DFT results

formula  symmetry  system  functional  remark  result
*CH₂CH + *O → *CH₂C + *OH on Co(0001)  -  -  optB88-vdW//rev-vdW-DF2  not checked against measurements  reaction energy for separately adsorbed reactants and products -0.01 eV
wurtzite GaN  P6₃mc  Fᵢ center, charge 0, spin 1/2, about Cs symmetry, nucleus: Ga with 4 N at 1.88 to 1.95 Å, 1.88 Å from the atom with the most spin  DD-PBE0 on HSE06 geometries  this charge is never the stable one  nuclear quadrupole coupling constant (NQCC) of gallium-69 18.2 MHz; ∫(ρ↑ − ρ↓) dV over the atom's Voronoi cell -0.003 electrons
*CH₃CH + *O → *CH₂CH + *OH on Ni(111)  -  -  harmonic transition-state theory on optB88-vdW//rev-vdW-DF2  the same calculation in rev-vdW-DF2 missed its lab check on barriers  log10 of the forward rate coefficient in s⁻¹ per surface site at 200 °C, for unit coverages of the reactants 0.3; log10 of the forward rate coefficient in s⁻¹ per surface site at 300 °C, for unit coverages of the reactants 2.5; log10 of the forward rate coefficient in s⁻¹ per surface site at 400 °C, for unit coverages of the reactants 4.0; log10 of the site-normalized backward rate constant in s⁻¹ at unit coverages, 300 °C 4.1
gas-phase reaction Ru(OAc)3 → Ru(OAc)2 + OAc  -  -  a collision-limit estimate on ωB97M(2)//PBE0-D3(BJ)  not checked against measurements  log10 of an upper bound on the high-pressure rate constant in s⁻¹ at 200 °C -18.0; log10 of an upper bound on the high-pressure rate constant in s⁻¹ at 300 °C -11.3; log10 of an upper bound on the high-pressure rate constant in s⁻¹ at 400 °C -6.7
a vacancy of Mo in free-standing monolayer MoS2 (2H) under 2% biaxial tension  -  -  HSE06  may be a broken-symmetry spin state; such sites, shapes and spins missed their lab check  net magnetic moment from spin at q = +1 1 Bohr magnetons; net magnetic moment from spin at q = -2 0.0 Bohr magnetons
Ta in hcp Ru at the symmetric tilt grain boundary with boundary plane (112̄4) and rotation axis [11̄00]  -  substituting for Ru 1.2 Å from the boundary plane, one solute atom per 0.65 nm²  r²SCAN  this method missed its lab check  ΔE_seg (bulk Ru substitutional reference, negative = exothermic segregation) -0.08 eV
the gas-phase ligand exchange ScBr3 + AlI3 → ScBr2I + AlBrI2  -  -  ωB97X-D3(BJ)  -  ΔSr(T = 298 K, P = 1 bar) 18.2 J/(mol K); ΔZPE of reaction 0.2 kJ mol⁻¹
bare, unpassivated (0001) surface of the α polymorph of Al₂O₃  -  surface Al atom (bonded to 3 O, and to Cl of the adsorbate; 0.4 Å above the adsorbate-free surface's top heavy atom; one of 3 alike) beside intact adsorbed TiCl4, coverage 0.73 per nm²  HSE06 ΔSCF on r2SCAN+rVV10 geometries  its lab check passed, but had no case like this; partly dissociated, with a bond stretched by over 18%; its calibration, in a metal, may not carry over  Al 2p3/2 binding energy (referenced to the vacuum level of the adsorbate-free surface, calibrated to one measured line) 79.02 eV
Al3Sc  Pm-3m  C migration by the interstitial mechanism, at the highest saddle for diffusion in three dimensions, C next to 3 Al and 2 Sc  r²SCAN  -  lower vibrational energy ħω of C perpendicular to the migration path (host atoms fixed) 52 meV; vibrational quantum of C for the higher of two modes orthogonal to the reaction coordinate (rigid host) 102 meV
perovskite SrTiO3 with 3 Ba for Sr in 4 formula units  -  lowest arrangement found, (001) film at +1% biaxial strain, space group Pmm2, pseudocubic axes a ≤ b  PBEsol  not checked against measurements; for one orientation of the dopants; omits the quantum motion that keeps real SrTiO3 non-polar; includes local shifts around the defects  mean Ti polar displacement along the a axis 0.124 Å; mean polar off-centring of titanium along the b axis 0.124 Å; average polar shift of Ti in the c direction 0.000 Å
bimolecular gas-phase exchange NbF₅ + SiH₂Cl₂ → NbHF₄ + SiHCl₂F  -  -  ωB97M-V//ωB97X-D3(BJ)  not checked against measurements  activation enthalpy at 298 K relative to the separated reactants on the singlet surface 60.9 kJ mol⁻¹
ZrAl₃  I4/mmm  Ti_Al center, the 4e Al site, D023 structure  RPBE + defect scattering theory  not checked against measurements  Δρ0,avg/c in the dilute limit 25.1 μΩ cm per at.%